Calculated properties

Within r²SCAN+rVV10, Co2 cluster adsorbed on the clean (001) surface of monoclinic WO₃ (unreacted with the surface) (remark: this method missed its lab check; an atom lies within the surface) is found to have a flat-lying to heaped or upright conversion energy of 0.15 eV. Within LC-ωPBE-D3(BJ)/SMD//B3LYP-D4 with no outer waters, the aqueous conversion of [TeO2F2]²⁻ (seesaw, singlet) to [TeOF2(OH)2]²⁻ (square pyramidal, singlet) (balanced by liquid water) (remark: not checked against measurements) is found to have a standard ΔG at 25 °C of 27.8 kJ mol⁻¹. B on Al's site in GaAl3P4 (P-43m) (an ordered alloy) was studied in DD-RSH-CAM, where its sole stable charge state equals 0.00 e. the aqueous oxidation of the SiH(OH)-Si back bond at an edge site of an H-capped Si10 cluster modelling silicon (100), by H₂O₂ with NH₃ (3 further explicit waters, etchant at 1 mol/L, its parts already together, multistep oxidation) was studied in PBE0-D3(BJ)/SMD//B3LYP-D4 (remark: this method missed its lab check), where its largest free energy barrier at 25 °C measured from the reactants or any preceding minimum equals 47.7 kJ mol⁻¹ and its log₁₀(k_TST/s⁻¹) per bond (25 °C, [preassociated etchant] = 1 M) equals 4.4. An O atom (bonded to 2 In and 1 Ga; 3.75 Å from the defect) at an O vacancy (charge +2; the missing O was bonded to 3 In and 1 Ga; nearest metals In at 1.9 Å, In at 2.2 Å, Ga at 2.4 Å, In at 2.6 Å and In at 3.3 Å) in amorphous ternary oxide containing indium and gallium in a mole ratio of 3 to 1 was studied in HSE06 on r²SCAN geometries (remark: such values missed their lab check; a learned potential made the glass), where its ¹⁷O C_Q equals 4.72 MHz. An O atom (bonded to 1 Ga and 3 Zn; 2.56 Å from the defect) at an O vacancy holding two H (charge 0; as two H on metals; the missing O was bonded to 2 In and 2 Zn; nearest metals Zn at 1.8 Å, In at 2.2 Å, In at 2.4 Å, Zn at 2.6 Å and Ga at 3.3 Å) in amorphous mixed oxide of indium, gallium and zinc in the atomic proportions 1:1:2 was studied in DFT-r2SCAN (remark: such values missed their lab check; a learned potential made the glass), where its ¹⁷O C_Q equals 2.42 MHz and its electric-field-gradient (EFG) asymmetry η equals 0.57. Within G0W0 from r²SCAN + r²SCAN relaxation energies, Ti on C's site in Si2CN4 (Aea2) (remark: less sure for a partly filled d or f shell; a charge may not be stable; an unsure finite-size correction; the carriers may be the host's own; the host's gap may be too narrow; not converged with the cell's size; not checked against measurements) is found to have an E(3-/4-) - E_VBM of 6.16 eV. an O vacancy with added 2 H near the interface of SiO2 on Si(001) (model 2) (1.4 Å into the amorphous SiO2 from interface 1) was studied in DFT-HSE06 (remark: one site in one model; the passivant doesn't stay bonded at the defect), where its total spin magnetic moment (q = +2) equals 0.00 μB.